Calculated properties

MgZn3SeTe3 in No. 160, same cell size and shape as MgCd3SeTe3 / GW (G₀W₀@r²SCAN) / computed minimum direct band gap 1.950 eV
SnGe2STe2 in No. 164, at 1 GPa / DFT-PBEsol / cell volume per atom 24.5 A^3/atom
boron phosphide in No. 194, +0.75% biaxial strain parallel to (0001) / GFN1-xTB (tight binding) (remark: doubtful) / CBM effective mass 0.27 mₑ [experiment: unstrained BP (zincblende, F-43m): electron mass = 0.67 m_e (300 K)]
Fe2CoPt2Ni in No. 99 / EAM (force field) (remark: without LO-TO splitting) / maximum zone-center phonon frequency (no LO-TO splitting) 292 cm^-1
PbCd6Te7 in R3m / DFT-PBEsol / cell volume per atom 35.8 A^3/atom
K2TlPO4 in No. 44 / WC / formation energy per atom -1.96 eV/atom
Cs3SF in No. 221, same cell size and shape as Rb3SF / G0W0+BSE / R at 589 nm 11.13 % / RI at 589 nm 2.001
Li2TlNbO4 in No. 121 / DFT-PBEsol / static relative permittivity 13.2